Computed values

r2SCAN run on amorphous In-Ga-Zn oxide (In:Ga:Zn = 2:3:1), O atom (bonded to 2 In and 1 Zn; 2.40 Å from the defect) at an O vacancy (charge +2; the missing O was bonded to 2 In and 1 Ga; nearest metals In at 2.1 Å, In at 2.4 Å, Ga at 2.8 Å, Ga at 3.1 Å and Zn at 3.3 Å) (remark: not checked against measurements; a learned potential made the glass; includes a lasting rearrangement of the glass; without the cell's charged background, about 0.2 eV higher per unit of positive charge; with the core hole its sign may differ) finished: initial-state O 1s binding energy relative to the average for oxygen in the defect-free film = 0.33 eV, initial-state contribution to the O 1s binding energy shift, referenced to the same atom with no defect present = 0.62 eV